Computed values

We ran GGA-PBE on URh3B2 [P6/mmm] and found that its ρ is 11.90 g cm⁻³, its ΔE vs. competing phases is 17 meV per atom, its energy of cohesion is 6.52 eV/atom and its N(E_F) is 1.08 per eV per atom.